Calculated properties

- originally pristine, bare β-phase Si$_{3}$N$_{4}$(10$\bar{1}$0) surface with 3 O in place of 2 N at each of 6.0 locations per square nanometer, 1.32 nm² surface cell: HSE06//r2SCAN+rVV10 (remark: the slab may be too thin) vacuum-referenced VBM of the slab's upper half -7.54 eV, vacuum-referenced CBM projected on the upper half of the slab -1.52 eV
- Si(100)-(2×1), with one H on each dimer atom, after replacing 0.8 H per nm² by I, 1.18 nm² cell: HSE06//r2SCAN+rVV10 (remark: r2SCAN+rVV10 missed its lab check on level shifts) vacuum-referenced VBM of the slab's upper half -5.67 eV, vacuum-referenced CBM projected on the upper half of the slab -3.81 eV
- AlN(10-10), with one F on each top Al and one H on each top N, after adsorbing 6.5 HF per nm², 0.93 nm² surface cell: r2SCAN+rVV10 (remark: a rebuilt layer, which a real surface needn't reach) vacuum-referenced VBM of the slab's upper half -7.11 eV, vacuum-referenced CBM projected on the upper half of the slab -2.56 eV
- restructured amorphous SiO$_{2}$ surface bearing OH groups following uptake of 2.8 HCl per nm², 1.45 nm² surface cell: r2SCAN+rVV10 (remark: a rebuilt layer, which a real surface needn't reach; one patch of a glass that a learned potential made) vacuum-referenced VBM of the slab's upper half -8.09 eV, vacuum-referenced CBM projected on the upper half of the slab -2.25 eV